YF3(010), ligand transfer F* + Hhfac → hfac* + HF, which hands hfac to a top Y atom (originally bonded to 8 F), 1.66 nm² cell
functional: r2SCAN+rVV10
remark: the product has a lower form
length of the newly formed O-Y bond in the product: 2.42 Å